Calculated properties

According to BEEF-vdW, WNa$_2$Br$_6$ in Fm$\bar{3}$m has a lowest optical-branch frequency at the BZ center (negative for an imaginary mode) of -68.66 cm⁻¹.